Simulation summary

DFT (r2SCAN) gives an O atom (bonded to 2 In, 1 Ga and 1 Zn; 3.09 Å from the defect) at an O vacancy (charge 0; the missing O was bonded to 1 In, 2 Ga and 1 Zn; nearest metals Ga at 1.5 Å, Zn at 1.8 Å, In at 2.3 Å, Ga at 2.8 Å and Zn at 3.1 Å) in amorphous multicomponent oxide with In, Ga and Zn cations in a mole ratio of 1:4:1 (remark: not checked against measurements; a learned potential made the glass; with the core hole its sign may differ) an initial-state O 1s core-level binding energy shift relative to the O average in the defect-free film of -0.13 eV and an O 1s binding energy shift in the initial-state approximation, relative to the same atom without the defect of 0.16 eV. DFT (r2SCAN) predicts that an O atom (bonded to 4 Ga; 2.68 Å from the defect) at interstitial H (charge -1; as H on metal; nearest metals Ga at 1.6 Å, Ga at 1.8 Å, Ga at 2.9 Å, Ga at 3.1 Å and In at 3.2 Å) in a-InGaO (In:Ga = 1:2) (remark: not checked against measurements; a learned potential made the glass; usually not the lowest form at this charge; includes a lasting rearrangement of the glass; without the cell's charged background, about 0.2 eV higher per unit of positive charge; with the core hole its sign may differ) has an initial-state O 1s core-level binding energy shift relative to the O average in the defect-free film of -0.41 eV and an O 1s binding energy shift in the initial-state approximation, relative to the same atom without the defect of -0.14 eV. DFT (r2SCAN) predicts that an O atom (bonded to 3 In and 1 Zn; 3.64 Å from the defect) at an O vacancy holding two H (charge +2; as one H on metal and a hydroxyl; the missing O was bonded to 2 In and 1 Zn; nearest metals In at 1.8 Å, Zn at 2.5 Å, Zn at 2.7 Å, In at 2.8 Å and Zn at 3.2 Å) in amorphous multicomponent oxide with In, Ga and Zn cations in a mole ratio of 2:1:2 (remark: not checked against measurements; a learned potential made the glass; the structure isn't a minimum in HSE06; includes a lasting rearrangement of the glass; without the cell's charged background, about 0.2 eV higher per unit of positive charge; with the core hole its sign may differ) has an initial-state O 1s core-level binding energy shift relative to the O average in the defect-free film of 0.56 eV and an O 1s binding energy shift in the initial-state approximation, relative to the same atom without the defect of 0.07 eV. DFT (r2SCAN) gives an O atom (bonded to 1 In and 2 Ga; 3.84 Å from the defect) (the lower in shift of 2 such) at an O vacancy with one H 2.4 Å away (charge -1; as H on metal; the missing O was bonded to 1 In and 2 Ga; the metals nearest to the vacant site are Ga at 1.3 Å, In at 1.9 Å, Ga at 2.2 Å, Ga at 3.6 Å and In at 3.6 Å) in a-InGaO (In:Ga = 1:1) (remark: not checked against measurements; a learned potential made the glass; metals trap two of the electrons, and in HSE06 such forms are almost never as stable as charge +1; without the cell's charged background, about 0.2 eV higher per unit of positive charge; with the core hole its sign may differ) an initial-state O 1s core-level binding energy shift relative to the O average in the defect-free film of 0.17 eV and an O 1s binding energy shift in the initial-state approximation, relative to the same atom without the defect of -0.13 eV. DFT (r2SCAN) predicts that an O atom (bonded to 1 Ga and 2 Zn; 3.70 Å from the defect) at an O vacancy (charge +2; the missing O was bonded to 1 Ga and 3 Zn; nearest metals Ga at 2.1 Å, Zn at 2.4 Å, Zn at 2.4 Å, Zn at 2.6 Å and Zn at 3.3 Å) in a-GaZnO (Ga:Zn = 1:2) (remark: not checked against measurements; a learned potential made the glass; includes a lasting rearrangement of the glass; without the cell's charged background, about 0.2 eV higher per unit of positive charge; with the core hole its sign may differ) has an initial-state O 1s core-level binding energy shift relative to the O average in the defect-free film of 0.24 eV and an O 1s binding energy shift in the initial-state approximation, relative to the same atom without the defect of -0.13 eV. DFT (r2SCAN) predicts that an O atom (bonded to 2 In and 2 Zn; 3.33 Å from the defect) at an O vacancy with one H 3.7 Å away (charge -1; as H on metal; the missing O was bonded to 4 Zn; the metals nearest to the vacant site are Zn at 1.3 Å, Zn at 1.7 Å, Zn at 1.7 Å, Zn at 2.8 Å and In at 3.3 Å) in a-InZnO (In:Zn = 1:3) (remark: not checked against measurements; a learned potential made the glass; it may ionize in a larger cell; metals trap two of the electrons, and in HSE06 such forms are almost never as stable as charge +1; includes a lasting rearrangement of the glass; without the cell's charged background, about 0.2 eV higher per unit of positive charge; with the core hole its sign may differ) has an initial-state O 1s core-level binding energy shift relative to the O average in the defect-free film of -0.03 eV and an O 1s binding energy shift in the initial-state approximation, relative to the same atom without the defect of -0.03 eV. DFT (r2SCAN) gives an O atom (bonded to 1 In, 1 Ga and 2 Zn; 3.08 Å from the defect) at an O vacancy with one H 2.9 Å away (charge -1; as H on metal; the missing O was bonded to 2 In, 1 Ga and 1 Zn; the metals nearest to the vacant site are Ga at 1.6 Å, In at 1.9 Å, Zn at 2.3 Å, In at 2.3 Å and Zn at 3.0 Å) in amorphous multicomponent oxide with In, Ga and Zn cations in a mole ratio of 2:1:1 (remark: not checked against measurements; a learned potential made the glass; it may ionize in a larger cell; metals trap two of the electrons, and in HSE06 such forms are almost never as stable as charge +1; without the cell's charged background, about 0.2 eV higher per unit of positive charge; with the core hole its sign may differ) an initial-state O 1s core-level binding energy shift relative to the O average in the defect-free film of -0.22 eV and an O 1s binding energy shift in the initial-state approximation, relative to the same atom without the defect of -0.02 eV. DFT (r2SCAN) gives an O atom (bonded to 3 In; to 4 In without the defect; 2.52 Å from the defect) at interstitial H (charge -1; as H on metal; nearest metals In at 1.7 Å, In at 2.5 Å, In at 3.1 Å, In at 3.3 Å and In at 3.4 Å) in amorphous In-Zn oxide (In:Zn = 5:1) (remark: not checked against measurements; a learned potential made the glass; usually not the lowest form at this charge; includes a lasting rearrangement of the glass; without the cell's charged background, about 0.2 eV higher per unit of positive charge; with the core hole its sign may differ) an initial-state O 1s core-level binding energy shift relative to the O average in the defect-free film of -0.05 eV and an O 1s binding energy shift in the initial-state approximation, relative to the same atom without the defect of -0.35 eV. DFT (r2SCAN) predicts that an O atom (bonded to 2 In and 2 Ga; to 1 In and 3 Ga without the defect; 2.64 Å from the defect) at an O vacancy holding two H (charge 0; as two H on metals; the missing O was bonded to 1 In and 2 Ga; nearest metals Ga at 2.0 Å, Ga at 2.2 Å, In at 2.7 Å, In at 3.4 Å and In at 3.6 Å) in amorphous In-Ga-Zn oxide (In:Ga:Zn = 3:1:1) (remark: not checked against measurements; a learned potential made the glass; with the core hole its sign may differ) has an initial-state O 1s core-level binding energy shift relative to the O average in the defect-free film of 0.12 eV and an O 1s binding energy shift in the initial-state approximation, relative to the same atom without the defect of 0.26 eV. DFT (r2SCAN) gives an O atom (bonded to 3 Ga; 2.86 Å from the defect) at interstitial H (charge +1; as a hydroxyl; nearest metals Ga at 2.4 Å, In at 2.5 Å, In at 2.5 Å, Zn at 2.7 Å and Ga at 2.9 Å) in amorphous multicomponent oxide with In, Ga and Zn cations in a mole ratio of 1:3:2 (remark: not checked against measurements; a learned potential made the glass; without the cell's charged background, about 0.2 eV higher per unit of positive charge; with the core hole its sign may differ) an initial-state O 1s core-level binding energy shift relative to the O average in the defect-free film of 0.80 eV and an O 1s binding energy shift in the initial-state approximation, relative to the same atom without the defect of 0.28 eV. DFT (r2SCAN) gives an O atom (bonded to 3 In and 1 Zn; 3.23 Å from the defect) at an O vacancy holding two H (charge +2; as one H on metal and a hydroxyl; the missing O was bonded to 4 In; nearest metals In at 2.1 Å, In at 2.3 Å, In at 2.3 Å, In at 2.7 Å and Zn at 3.7 Å) in a-InZnO (In:Zn = 2:1) (remark: not checked against measurements; a learned potential made the glass; without the cell's charged background, about 0.2 eV higher per unit of positive charge; with the core hole its sign may differ) an initial-state O 1s core-level binding energy shift relative to the O average in the defect-free film of 0.19 eV and an O 1s binding energy shift in the initial-state approximation, relative to the same atom without the defect of 0.10 eV. DFT (r2SCAN) gives an O atom (bonded to 1 In, 1 Ga and 2 Zn; to 1 In, 1 Ga and 1 Zn without the defect; 2.88 Å from the defect) at an O vacancy with one H 3.3 Å away (charge -1; as H on metal; the missing O was bonded to 2 Ga and 1 Zn; the metals nearest to the vacant site are In at 1.5 Å, Ga at 1.8 Å, Zn at 2.1 Å, In at 3.2 Å and Ga at 3.3 Å) in amorphous multicomponent oxide with In, Ga and Zn cations in a mole ratio of 1:2:1 (remark: not checked against measurements; a learned potential made the glass; metals trap two of the electrons, and in HSE06 such forms are almost never as stable as charge +1; without the cell's charged background, about 0.2 eV higher per unit of positive charge; with the core hole its sign may differ) an initial-state O 1s core-level binding energy shift relative to the O average in the defect-free film of -0.33 eV and an O 1s binding energy shift in the initial-state approximation, relative to the same atom without the defect of 0.29 eV.